| formula | system | functional | remark | nuclear quadrupole coupling constant C_Q of ¹⁷O [MHz] | EFG asymmetry parameter η |
|---|---|---|---|---|---|
| low-density a-InGaZnO4 (ρ = 5.53 g/cm³) | O atom (bonded to 1 In and 3 Zn; 3.85 Å from the defect) at an O vacancy holding one H (charge -1; as H on metal; the missing O was bonded to 1 Ga and 2 Zn; nearest metals Zn at 1.8 Å, Zn at 2.5 Å, Ga at 2.7 Å, Zn at 3.4 Å and Ga at 3.8 Å) | r²SCAN | such values missed their lab check; a learned potential made the glass; metals trap two of the electrons, and in HSE06 such forms are almost never as stable as charge +1 | 2.28 | 0.34 |